Formula & Case & Theory & Remark & Result \\
\hline
dissociation of adsorbed N(CH$_3$)$_2$ into adsorbed CH$_3$NCH$_2$ and H on Ni/Si-terminated NiSi(010) (b < a < c setting) & - & harmonic transition-state theory on RPBE//rev-vdW-DF2 & the barrier may be too low, as DFT didn't follow the whole path & 200 °C forward rate constant, log10(k/s⁻¹) 7.2; 300 °C forward rate constant, log10(k/s⁻¹) 8.2; 400 °C forward rate constant, log10(k/s⁻¹) 9.0; log10 k$_b$ (s⁻¹ per site, unit coverages) at 300 °C 3.4 \\
surface reaction Mo(N(CH$_3$)$_2$)4(a) → Mo(CH$_3$NCH$_2$)(N(CH$_3$)$_2$)3(a) + H(a) on Mo(321) with a preadsorbed CO density of 6.6 nm⁻² & A = 1.67 nm² & harmonic transition-state theory on rev-vdW-DF2 & this method missed its lab check on clean surfaces' barriers; the layer rearranges into a higher form than its reference, and a lower one may exist; may be too fast, as any rise to the separated fragments isn't counted & 200 °C forward rate constant, log10(k/s⁻¹) 9.0; 300 °C forward rate constant, log10(k/s⁻¹) 9.7; 400 °C forward rate constant, log10(k/s⁻¹) 10.2 \\
elementary step Ir(cyclo[CCHCHCHCH])(CO)$_2$(ads) → Ir(CO)$_2$(ads) + cyclo[CCHCHCHCH](ads) on the Ir(111) surface & - & harmonic transition-state theory on rev-vdW-DF2 & this method missed its lab check on barriers; an adsorbate's ring lies on the surface, and has nearly left its metal & 200 °C forward rate constant, log10(k/s⁻¹) 4.6; 300 °C forward rate constant, log10(k/s⁻¹) 6.2; 400 °C forward rate constant, log10(k/s⁻¹) 7.4 \\
Mo(PF$_3$)$_5$* → Mo(PF$_3$)$_4$* + PF$_3$* on the Mo/Si-terminated tetragonal MoSi$_2$(110) surface & - & harmonic transition-state theory on r2SCAN+rVV10//rev-vdW-DF2 & the same calculation in rev-vdW-DF2 missed its lab check on barriers; only an estimate, as no saddle converged & 200 °C forward rate constant, log10(k/s⁻¹) 10.3; 300 °C forward rate constant, log10(k/s⁻¹) 10.7; 400 °C forward rate constant, log10(k/s⁻¹) 10.9; log10 k$_b$ (s⁻¹ per site, unit coverages) at 300 °C -9.5 \\
elementary step W(cyclo[CCHCHCHCHCH])(ads) → W(ads) + cyclo[CCHCHCHCHCH](ads) on the W(110) surface & - & harmonic transition-state theory on rev-vdW-DF2 & this method missed its lab check on barriers; an adsorbate's ring lies on the surface, and has nearly left its metal & 200 °C forward rate constant, log10(k/s⁻¹) 4.3; 300 °C forward rate constant, log10(k/s⁻¹) 5.8; 400 °C forward rate constant, log10(k/s⁻¹) 6.9 \\
adsorbed Ru(CO)$_5$ splitting into adsorbed Ru(CO)$_4$ and adsorbed CO on the Al-terminated (100) facet of RuAl, precovered with 6.2 CO nm⁻² & A = 1.61 nm² & harmonic transition-state theory on RPBE//rev-vdW-DF2 & may be too fast, as any rise to the separated fragments isn't counted; the reactant is unbound in this method, so this means little & 200 °C forward rate constant, log10(k/s⁻¹) 13.0; 300 °C forward rate constant, log10(k/s⁻¹) 13.1; 400 °C forward rate constant, log10(k/s⁻¹) 13.1 \\
the reaction Ru(CH3)(CO)2* → Ru(CH3)(CO)* + CO* on Ru(0001) & - & harmonic transition-state theory on r2SCAN+rVV10//rev-vdW-DF2 & the same calculation in rev-vdW-DF2 missed its lab check on barriers; a ligand is bound by another atom than usual & 200 °C forward rate constant, log10(k/s⁻¹) 10.0; 300 °C forward rate constant, log10(k/s⁻¹) 10.6; 400 °C forward rate constant, log10(k/s⁻¹) 11.0 \\
cleavage of hydrogen from surface-bound AlH$_2$, with AlH and H both staying adsorbed, on Ni$_2$Al$_3$(10$\bar{1}$1) terminated by aluminum & - & harmonic transition-state theory on rev-vdW-DF2 & this method missed its lab check on barriers & 200 °C forward rate constant, log10(k/s⁻¹) 11.1; 300 °C forward rate constant, log10(k/s⁻¹) 11.5; 400 °C forward rate constant, log10(k/s⁻¹) 11.8; log10 k$_b$ (s⁻¹ per site, unit coverages) at 300 °C 9.5 \\